Computed values

Calculations on the reaction Co(C5H5)* + H2 → CoH* + CpH on methylated amorphous SiO2 (a model of SiOCH), with 2.8 Si-CH3 and 1.4 OH per nm², carrying the product of O-H* + CoCp2 → O-Co(C5H5)* + CpH (10 Pa gas pressure, 1.45 nm² cell) with transition-state theory on ωB97M-V//r2SCAN+rVV10 (remark: not checked against measurements; one patch of a glass that a learned potential made; the precursor's own reaction is doubtful; the slab may have a lower form) yield an Arrhenius activation energy for desorption of the gaseous product at 250 °C of 0.91 eV and a decadic logarithm of the rate constant for release of the gaseous product from the surface in s⁻¹ at 250 °C of 9.4.